* CeCuSn [P63/mmc]: r²SCAN (remark: doubtful: the average over energy may be far from the value at the Fermi level itself, and can even change the other way) density of states within about 0.4 eV of the Fermi level 1.086 states/eV per atom, spin polarisation near the Fermi level 75.45 %
* Cd4Zn2Se3S3 [Pc], 2 + 2 superlattice: PBE+D3(BJ) calculated band gap 0.90 eV
* AgGaSTe [P3m1]: PBE density of states within about 0.4 eV of the Fermi level 0.373 states/eV per atom
* AlGaB4N6 [Pm], periodic 2/2 multilayer: r²SCAN volume 7.5 Å³/atom
* WAlB [Cmcm]: PBEsol density of states within about 0.4 eV of the Fermi level 0.206 states/eV per atom
* CoPt2Ni2 [R3m]: r²SCAN net magnetic moment 0.81 μB/atom
* In2Te3, two-dimensional (2D) nanosheet: PBE+D3(BJ) formation energy -0.15 eV/atom
* Ti2Ta2Si3Ge [Pm]: PBE mean distance from Ti to its 11 nearest neighbours 2.805 Å
* YAuZn [I4mm]: PET-OMAD-S (machine-learned potential) formation energy -0.56 eV/atom
* SnGe2 [Imma]: PBE volume 27.8 Å³/atom
* HfZrCN [P3m1]: PET-OMat-S (machine-learned potential) volume 12.4 Å³/atom
* FeCoB2 [Pmn21]: TPSS (remark: doubtful: the average over energy may be far from the value at the Fermi level itself, and can even change the other way) spin polarisation near the Fermi level -47.05 %
* SnBiSbTe4, two-dimensional (2D) nanosheet, double layer, interlayer rotation 180°, Te at the Bi top site: rVV10 (remark: doubtful) ionization energy 5.12 eV
* NiPdSi2 [P21/m]: PBE density 6.711 g/cm³, mean distance to the nearest neighbour 2.351 Å, lattice constant a 5.417 Å, lattice constant b 3.412 Å, lattice constant c 5.925 Å, β of the conventional cell 90.43 °
* Pb3CdSe4 [C2/m]: r²SCAN formation energy -0.66 eV/atom
* BaCaZr2O6 [Amm2]: PBEsol formation energy -3.35 eV/atom